We ran r²SCAN on FeInIrTi in F4̄3m, #216 and found that its normalized volume derivative of the magnetic moment, (V/M)(dM/dV) is 1.45 and its bulk modulus −V(∂P/∂V) is 166 GPa.
When BiP₂S₇Tl in P2₁/c, #14 is calculated with r2SCAN shifted to the HSE06 gap with spin–orbit coupling, the static index of refraction (electronic only) is 2.61, the high-frequency dielectric constant ε∞ is 6.83, the index of refraction n for 589 nm light is 2.89, the double refraction at long wavelengths is 0.094, the Δn(589 nm) is 0.160 and the threshold energy for direct absorption of 1 per micrometer is 2.49 eV.
We ran r2SCAN+U on Ba₄GdMn₃O₁₂ in R3̄m, #166 and found that its N(EF) is 0.48 per eV per atom.
When AuBa₃In₂ in C2/c, #15 is calculated with r²SCAN, the average QTAIM atomic volume of Ba is 34.1 Å³, the average QTAIM atomic volume of Au is 41.3 Å³ and the average QTAIM atomic volume of In is 44.7 Å³.
When Ag₂Ca₂In in Immm, #71 is calculated with r²SCAN, the unscreened Drude plasma energy is 4.32 eV, the lowest bare plasma energy over all polarisations is 3.11 eV, the lowest plasmon energy is 3.30 eV, the width of the transparency window above the plasmon is 0.00 eV, the quasi-static Q_LSPR (−ε1/ε2) at 633 nm is 1.3 and the opaque-surface solar absorptance α_sol is 28 %.
We ran r2SCAN with spin–orbit coupling on C30H26F8N4O2 in P-1 and found that its spin splitting of the valence band is 0.00 meV, its k-linear spin-splitting coefficient of the valence band is 0.00 eV Å, its conduction-band spin splitting Δc is 0.00 meV and its CB spin-splitting coefficient α is 0.00 eV Å.
When AgSeF5 in Pnma is calculated with r2SCAN with spin–orbit coupling, the spin splitting of the valence band is 0.00 meV, the k-linear spin-splitting coefficient of the valence band is 0.00 eV Å, the conduction-band spin splitting Δc is 0.00 meV and the CB spin-splitting coefficient α is 0.00 eV Å.
When RhTe2 in Pa-3 is calculated with r²SCAN, the C_abs/V of a small sphere in water (400–700 nm) is 9.5 μm²/μm³ and the C_abs/V of a small sphere in water (700–1350 nm) is 7.0 μm²/μm³.
We ran r²SCAN on Na₃O₈Sr in Fmmm, #69 and found that its C_abs/V of a small sphere in water (400–700 nm) is 0.23 μm²/μm³ and its C_abs/V of a small sphere in water (700–1350 nm) is 26 μm²/μm³.
When PdPt₃Si₄Sr₂ in P4̄m2, #115 is calculated with r²SCAN, the principal component of the electric field gradient at the strontium site is 2.11 ×10²¹ V/m², the asymmetry parameter of the electric field gradient at Sr is 0.40, the magnitude of the Sr quadrupole coupling constant is 15.6 MHz, the highest nuclear quadrupole resonance frequency of strontium is 2.56 MHz, the principal component of the electric field gradient at the palladium site is 6.37 ×10²¹ V/m² and the asymmetry parameter of the electric field gradient at Pd is 0.00.
We ran r²SCAN on CoNiRhTa in Pmmm, #47 and found that its tantalum 5d occupation number per atom is 3.9, its band center ε_5d − EF of occupied Ta states is -3.67 eV, its cobalt 3d occupation number per atom is 7.8, its band center ε_3d − EF of occupied Co states is -2.17 eV, its nickel 3d occupation number per atom is 8.8 and its band center ε_3d − EF of occupied Ni states is -2.39 eV.
When CuLa₂Sc in P4mm, #99 is calculated with r²SCAN, the average QTAIM atomic volume of La is 32.6 Å³, the average QTAIM atomic volume of Sc is 16.5 Å³ and the average QTAIM atomic volume of Cu is 26.1 Å³.